{"formula": "orthorhombic BaSiO3", "sg": "Pbcm, no. 57", "xc": "r2SCAN+rVV10", "bulk modulus B0 [GPa]": 76}
{"formula": "orthorhombic GdHgCd2", "sg": "Cmcm, no. 63", "xc": "r²SCAN", "ΔEf [eV per atom]": -0.4}
{"formula": "monoclinic Co3Hf2F15", "sg": "P2/m, no. 10", "xc": "r2SCAN+U", "volume per atom [Å³ per atom]": 17}
{"formula": "tetragonal SrSiN2", "sg": "I-42d, no. 122", "xc": "r²SCAN", "volumetric mass density [g/cm^3]": 4.54, "cohesion energy [eV per atom]": 5.34}
{"formula": "tetragonal RbKS", "sg": "P4/nmm, no. 129", "xc": "r²SCAN", "ΔEf [eV per atom]": -1.2}
{"formula": "cubic Ti3Ta5Ru8", "sg": "Pm-3m, no. 221", "xc": "GGA-PBE", "net magnetization [μB per atom]": 0.0}
{"formula": "trigonal CaHg2I2", "sg": "P-3m1, no. 164", "xc": "HSE", "calculated smallest direct gap [eV]": 3.03}
{"formula": "NaLu2PS2", "sg": "R-3m", "xc": "DD-r2SCANH with spin-orbit coupling", "calculated band-gap energy [eV]": 1.5}
{"formula": "hexagonal La2Cu2Br", "sg": "P-6m2, no. 187", "case": "spin polarisation off", "xc": "r²SCAN", "volumetric mass density [g/cm^3]": 6.17, "cohesion energy [eV per atom]": 4.18, "DOS at EF [per eV per atom]": 0.62}
{"formula": "monoclinic Sr2InNbO6", "sg": "P2_1/c, no. 14", "xc": "DD-r2SCANH with spin-orbit coupling", "offset of the lowest direct gap above the band gap computed with DD-r²SCANH [eV]": 0.11}
{"formula": "orthorhombic K2LiAlP2", "sg": "Ibam, no. 72", "xc": "r2SCAN+rVV10", "volumetric mass density [g/cm^3]": 2.13, "cohesion energy [eV per atom]": 3.18}
{"formula": "tetragonal RbVHSe", "sg": "P4/mmm, no. 123", "xc": "r2SCAN+rVV10", "volumetric mass density [g/cm^3]": 4.24, "cohesion energy [eV per atom]": 3.51}